a free-standing (111) film of 5 cation layers cut from polar orthorhombic (Pca21) ZrO2, polar axis c, with 2 H2O taken up on each face and 1 × (H⁺ taken off on the positive face and H⁺ added on the negative face) per 46 Å² cell by one-shot HSE06 on r2SCAN+rVV10 orbitals and geometries (remark: not checked against measurements) -> specific surface energy (mean of both faces, relative to the crystal and free H2O at 0 K) 0.36 J m⁻², energy with respect to the bulk monoclinic (P21/c) phase and isolated H2O at 0 K 164.3 meV per cation, parent-crystal ΔE vs. bulk monoclinic (P21/c) 62.4 meV per cation, H2O adsorption energy per cell relative to the bare film (negative = favorable) -5.075 eV
freestanding (111)-oriented Hf0.5Zr0.5O2 thin film 5 cation layers thick, cut from the ferroelectric orthorhombic Pca2_1 phase, polar axis c, Hf and Zr in alternate planes, in-plane lattice relaxed, with areas as cut, with 1 × (OH⁻ added on the positive face and H⁺ added on the negative face) per 45 Å² cell by one-shot HSE06 on r2SCAN+rVV10 orbitals and geometries (remark: not checked against measurements) -> specific surface energy (mean of both faces, relative to the crystal and free H2O at 0 K) 0.88 J m⁻², energy with respect to the bulk monoclinic (P21/c) phase and isolated H2O at 0 K 315.4 meV per cation, parent-crystal ΔE vs. bulk monoclinic (P21/c) 66.1 meV per cation, reaction energy ΔE per +/− charge pair deposited on the surfaces of the adsorbate-free slab, with H2O as reactant (negative if downhill) -2.134 eV